When LaNiAl3 [I4mm, #107] is calculated with r²SCAN, the bulk modulus B0 is 90 GPa. Measurements on SrMoO4 (I41/a) find a bulk modulus of 73 GPa. We ran r²SCAN on scheelite-type SrMoO4 and found that its bulk modulus B0 is 73 GPa. When V2SiB2 [Pmmn, #59] (NM calculation) is calculated with GGA-PBE, the bulk modulus B0 is 241 GPa. When ThNi2B2 [C2/c, #15] (NM calculation) is calculated with r²SCAN, the bulk modulus B0 is 181 GPa. When Ti5ON4 [I4/mmm, #139] is calculated with GGA-PBE, the bulk modulus B0 is 263 GPa. When KBiIn2O6 [C2/m, #12] is calculated with r²SCAN, the bulk modulus B0 is 49 GPa. When ScMgNi4 [F-43m, #216] is calculated with r²SCAN, the bulk modulus B0 is 150 GPa. We ran r²SCAN on Fe3Sn [Pm-3m, #221] and found that its bulk modulus B0 is 140 GPa. We ran r²SCAN on YAgSn [P6_3mc, #186] and found that its bulk modulus B0 is 78 GPa. We ran r²SCAN on Gd3NiRh2Sn3 [P-62m, #189] and found that its bulk modulus B0 is 108 GPa. We ran r²SCAN on Pd8Zn [I4/mmm, #139] and found that its bulk modulus B0 is 181 GPa. We ran r²SCAN on ZrNiAl [P-62m, #189] and found that its bulk modulus B0 is 148 GPa. When TlC4O2F2 [P-1] is calculated with r2SCAN+rVV10, the bulk modulus B0 is 30 GPa. When half-Heusler MgCuBi is calculated with GGA-PBE, the bulk modulus B0 is 57 GPa. When Ti3W2O11Cl2 [P2_1, #4] is calculated with r2SCAN+rVV10, the bulk modulus B0 is 55 GPa. We ran r²SCAN on IrCu [P-6m2, #187] and found that its bulk modulus B0 is 255 GPa. We ran r2SCAN+rVV10 on LaSbO3 [P21/c] and found that its bulk modulus B0 is 41 GPa. We ran r²SCAN on CaGaGe [P6_3/mmc, #194] and found that its bulk modulus B0 is 55 GPa. We ran r²SCAN on Ni3IrH [Pm-3m] and found that its bulk modulus B0 is 249 GPa. We ran r²SCAN on Y3Pt2CuAl3 [P-62m, #189] (NM calculation) and found that its bulk modulus B0 is 108 GPa. When Tl2Hg3Se4 [Pnma, #62] is calculated with r2SCAN+rVV10, the bulk modulus B0 is 29 GPa. When V3B4 [Immm] is calculated with r²SCAN, the bulk modulus B0 is 293 GPa. When Li5PbSn [R3m, #160] is calculated with r²SCAN, the bulk modulus B0 is 29 GPa. We ran GGA-PBE on GdBi2O4Cl [P4/mmm, #123] and found that its bulk modulus B0 is 64 GPa.